crystal & space group & method & calculated direct gap Eg^dir [eV] & calculated band gap with SOC [eV] & calculated SOC-corrected minimum direct gap [eV] \\
\hline
Ra2PdO3 & Immm & HSE & 2.03 & 1.42 & 2.01 \\
NaCa2NpO6 & R3 & HSE & 3.29 & 2.89 & 2.90 \\